First-principles data

At the r2SCAN+rVV10 level, a surface Cu atom (bonded to H and O, and to Si of the adsorbate; 0.6 Å below the adsorbate-free surface's top heavy atom; one of 2 alike) beside reacted Si2H6 (split into SiH3 (on Cu and O) and SiH3 (on Cu)) on pristine Cu$_2$O (111) facet (coverage 0.81 × 10¹⁴ cm⁻²) (remark: another termination may be more stable; the surface is metastable, as it has a lower form; includes a rearrangement of the slab; other products may be lower) shows a bond length Cu-H of 1.69 Å, a bond length Cu-O of 1.89 Å and a bond length Cu-Si (to the adsorbate) of 2.27 Å.